scandium monosilicide (ScSi) (space group Cmcm), complex of one Si atom on an Sc site and one Sc vacancy by r2SCAN + transition-state theory with r2SCAN vibrations (remark: this method missed its lab check on diffusion in compounds; its lowest form is 2 × Sc vacancy plus Si interstitial; a lower path may exist) => log10 of the defect's own diffusion coefficient in cm²/s at 300 °C (along c) -18.0